Simulation summary

Formula  Space group  Case  Method  Remark  Surface energy [J m-2]
cubic CuAu3(311) surface  Pm-3m, no. 221  d_slab = 6.0 Å  hybrid DFT (HSE06)  doubtful: it includes the strain energy of another functional's geometry  1.11
monoclinic FeY2C2(010) surface  C2/m, no. 12  d_slab = 10.0 Å  DFT (PBEsol)  -  1.36
hexagonal Zr2N2Te(11-20) surface  P63/mmc, no. 194  d_slab = 7.3 Å  PET-OMAD-S (machine-learned potential)  -  1.19
tetragonal AgCa2(101) surface  I4/mcm, no. 140  d_slab = 12.2 Å  DFT (PBEsol)  -  0.60
hexagonal Ga2Au2HfLa(11-20) surface  P-6m2, no. 187  d_slab = 8.9 Å  hybrid DFT (HSE06)  doubtful: it includes the strain energy of another functional's geometry  1.47
rhombohedral CaSrNF(11-20) surface  R3m, no. 160  d_slab = 10.8 Å  DFT (PBEsol)  -  1.04
Mg3Pd3Ga2  Cmcm  (010) surface, 9.9 Å film  HSE12s  doubtful: it includes the strain energy of another functional's geometry  0.94
orthorhombic In2ZnSc(001) surface  Cmcm, no. 63  d_slab = 12.4 Å  DFT (r2SCAN)  -  0.88
FeCo4Ge  C2/m  (100) surface, 14.9 Å film  hybrid DFT (HSE06)  doubtful: it includes the strain energy of another functional's geometry  1.80
rhombohedral BaSiF6 (barium hexafluorosilicate)  R-3m, no. 166  (11-20) surface, d_slab = 7.2 Å  DFT (PBEsol)  -  0.25
CaTiIr2Ge  I-4m2  (100) surface, 6.0 Å film  hybrid DFT (HSE06)  doubtful: it includes the strain energy of another functional's geometry  1.42
tetragonal InPt8(001) surface  I4/mmm, no. 139  d_slab = 5.9 Å  hybrid DFT (HSE06)  doubtful: it includes the strain energy of another functional's geometry  1.90
tetragonal AuV8(100) surface  I4/mmm, no. 139  d_slab = 13.3 Å  DFT (PBEsol)  doubtful: a missing or small moment may come from starting with too little spin, or none  3.08
cubic AgAuMg2(110) surface  Fm-3m, no. 225  d_slab = 13.8 Å  DFT (r2SCAN)  -  0.96
BaIrSbO6  P312  (11-20) surface, 5.3 Å film  MACE-MPA-0 (machine-learned potential)  -  0.74
tetragonal ScNi2B2C (scandium nickel borocarbide)  I4/mmm, no. 139  (100) surface, d_slab = 10.0 Å  vdW-DF3-opt2  doubtful: it includes the strain energy of another functional's geometry  2.62
tetragonal Cu4YAs2(100) surface  P42/mnm, no. 136  d_slab = 11.0 Å  rMS-RPBEl  doubtful: it includes the strain energy of another functional's geometry  0.97
trigonal PdCoSb2(10-10) surface  P-3m1, no. 164  d_slab = 17.1 Å  rMS-RPBEl  doubtful: it includes the strain energy of another functional's geometry  0.89
orthorhombic InMgCa(001) surface  Pnma, no. 62  d_slab = 4.4 Å  DFT (r2SCAN)  -  0.76
tetragonal AlInSc2N4(110) surface  P4mm, no. 99  d_slab = 11.1 Å  DFT (PBEsol)  -  0.98
Ba2PtAs2  C2/m  (010) surface, 4.3 Å film  DFT (PBEsol)  -  0.68
monoclinic NiPt3W(001) surface  C2/c, no. 15  d_slab = 8.8 Å  DFT (PBEsol)  -  2.30
tetragonal Mo3Ta2(110) surface  P4/mmm, no. 123  d_slab = 4.5 Å  DFT-LDA  doubtful: it includes the strain energy of another functional's geometry  3.30
monoclinic CdMg2O3(010) surface  Cc, no. 9  d_slab = 5.0 Å  DFT (PBEsol)  -  1.18